Simulation summary

Calculations on AlB3N4(11-20) (space group R3m, No. 160) (6.7 Å thin film) with GGA-PBEsol yield a valence band maximum below the vacuum level of 5.4 eV. Calculations on Sc4Ge2O(100) (space group I4/mmm, No. 139) (6.2 Å thin film) with HSE (remark: doubtful: it includes the strain energy of another functional's geometry) yield a surface energy σ of 1.3 J m⁻². Calculations on RuKO3 (space group R-3m, No. 166) with r²SCAN yield a unit-cell parameter a of 5.361 Å and a c lattice constant of 17.09 Å. With r²SCAN, we obtain for TaZr2Ge6 (space group C222, No. 21) a ΔHf of -0.4 eV atom⁻¹. Calculations on L21 AlCu2Mn(110) (8.3 Å thin film) with DFT-LDA (remark: doubtful) yield a spin polarization ratio near the Fermi energy of -22.04 %. Calculations on Os2Gd(10-10) (space group P63/mmc, No. 194) (4.6 Å thin film) with GGA-PBEsol yield a surface energy σ of 2.2 J m⁻². Calculations on Cu_Au^{0} (12-fold site) in Sn2CuAu8 (space group Immm, No. 71) (33-atom host supercell) with r²SCAN yield a mean outward displacement of first-shell atoms from the defect site of -0.088 Å and a max. displacement of host atoms of 0.585 Å. With GGA-PBEsol, we obtain for Hf2Sb (space group I4/mmm, No. 139) a volume of 21 Å³/atom. Calculations on NbTa2TiC4(100) (space group I-4m2, No. 119) (4.4 Å thin film) with r2SCAN+SOC (remark: doubtful: it includes the strain energy of another functional's geometry) yield a surface energy σ of 1.9 J m⁻². With HSE, we obtain for AgPdLa2Ge2(11-20) (space group P-6m2, No. 187) (11.0 Å thin film) a WF of 3.9 eV. Calculations on Cd substituting for Cu in Rb2NaCuF6 (space group Fm-3m) (1 in 4) with PBEsol+DMFT yield a largest long-lived d-shell local moment in the paramagnetic state of 1.769 μ_B and a max. d-shell μ_inst of 1.822 μ_B. With PBEsol+DMFT, we obtain for Li_Mg (next to 12 Mg) in MnYMg14 (space group P-6m2, No. 187) (1-in-42 replacement) a largest long-lived d-shell local moment in the paramagnetic state of 3.643 μ_B and a max. d-shell μ_inst of 3.717 μ_B. Calculations on an isolated sheet of Hf2SSe3 (space group Pmn21, No. 31) (3 layers thick) with HISS (remark: doubtful) yield a valence band maximum below the vacuum level of 6.4 eV. Calculations on GaAl2Te3 (space group C2/m) with r2SCAN+D3(BJ) yield an electron effective mass m* of 0.36 m₀. With r²SCAN, we obtain for LaIr2Ga2 (space group P4/nmm) a volume of 19 Å³/atom. Calculations on C_B (site 2 of 6) in Na3B20 (space group P2/m, No. 10) (1-in-40 replacement) with r2SCAN+rVV10 yield an energy of substitution of -0.7 eV.